Formula; Symmetry; System; Theory; Remark; Result; measured
CaIr2Sn2(110) slab; #129; 8.7 Å slab; HISS+SOC; doubtful: it includes the strain energy of another functional's geometry; surface energy 1.2 J/m2; -
YPd3Au4(100) slab; #71; 4.0 Å slab; r2SCAN+SOC; -; density of states within about 0.2 eV of the Fermi level 0.398 states/eV per atom; -
Ta4CN3(11-20) slab; #187; 4.4 Å slab; DFT (PBEsol); -; work function 4.2 eV; -
Ca2IrPdZn; #44; -; optB88-vdW; -; density of states within about 0.2 eV of the Fermi level 0.365 states/eV per atom; -
15R-carborundum; -; substitutional Re on the Si site (ReSi) (site 4 of 5), 1 out of 35; RS-DDH; -; "calculated widest gap near the Fermi level 1.017 eV; calculated gap between filled and empty levels 0.000 eV; net spin moment of the cell 1 μB; largest spin moment on one atom 0.864 μB"; undoped SiC (15R, R3m): band gap 3.0 eV (indirect)
SnGeTe2; #26; -; r2SCAN+rVV10; -; volume 30 Å³/atom; -
Co3Cu2Al2; R3m; -; MACE-MPA-0 (machine-learned potential); -; lowest optical phonon at the zone centre (negative if imaginary) 59.68 cm⁻¹; -
Hf3Ta2S2Se8; #8; two-dimensional structure, layer number N = 1; rVV10; -; cleavage energy 0.4 J/m2; -
Na4UO5; #87; substitutional Nb on the U site (NbU), 1 out of 4; DD-RSH-CAM; -; "calculated widest gap near the Fermi level 3.573 eV; calculated gap between filled and empty levels 2.476 eV; net spin moment of the cell 1 μB; largest spin moment on one atom 0.299 μB"; -
Zr2AlC(11-20) slab; #166; 4.9 Å slab; HSEsol; -; work function 3.5 eV; -
MgLaCu2; -; (10-10)-oriented film, t ≈ 8 Å, outermost Cu atoms replaced with Co; PBEsol+SOC; -; "density of states within about 0.2 eV of the Fermi level 0.828 states/eV per atom; largest spin moment on one atom 0.902 μB; largest orbital moment on one atom, in size 0.058 μB"; -
Rb2P3; Fmmm; neutral P vacancy (site 2 of 2), 30-atom cell; r2SCAN+D3(BJ); -; "net spin moment of the cell 1 μB; largest spin moment on one atom 0.199 μB"; -
ScSbNi2O6; #146; substitutional vanadium on the Ni site (site 2 of 2), 1 out of 8; DFT (PBEsol); -; net spin moment of the cell 0.995 μB; -
6H-perovskite NaBa3Ru2O9; -; substitutional Sb on the Ru site (SbRu), 1 out of 4; r2SCAN+rVV10; not the ground state; "net spin moment of the cell 7 μB; largest spin moment on one atom 1.301 μB"; -
RuNiSi; #156; -; HISS; -; density of states within about 0.4 eV of the Fermi level 0.360 states/eV per atom; -
SrCoNi2(11-20) slab; #166; 4.0 Å slab; PBEsol+SOC; -; surface energy 1.6 J/m2; -
Y4C2Te; #11; substitutional Se on the Te site (SeTe), 1 out of 4; DFT (PBEsol); -; density of states within about 0.4 eV of the Fermi level 0.526 states/eV per atom; -
HgZn6Te7; #1; substitutional I on the Te site (ITe) (site 1 of 7), 1 out of 14; DFT (PBEsol); -; substitution energy 0.6 eV; -
V15Al; #221; neutral vanadium vacancy (Vac_V) (site 2 of 4), supercell size: 32 atoms, chemical potential limit: V-rich; PET-OMat-S (machine-learned potential); -; defect formation energy 2.1 eV; -
La6In2GaGe; #22; -; DFT (LDA); -; volume 28 Å³/atom; -
MnRhSb; F-43m; (110) surface, 4.2 Å film; DFT (r2SCAN); -; work function 4.3 eV; -
InGaZnO4; Cmcm; Mg substituting for In, 1 in 4; B3LYP; doubtful; net spin moment of the cell 1 μB; -
D03 Fe3Ge; -; substitutional Co on the Fe site (CoFe) (next to 4 Fe and 4 Ge), 1 out of 24; DFT (r2SCAN); -; "lattice constant a 5.752 Å; mean distance from the doped site to its 8 nearest neighbours 2.470 Å; change in volume per atom 0.005 %"; -
Pb3Cd2S5; #12; substitutional Sb on the Pb site (SbPb) (site 1 of 2), 1 out of 9; hybrid DFT (HSE06); doubtful: it includes the strain energy of another functional's geometry; substitution energy 1.9 eV; -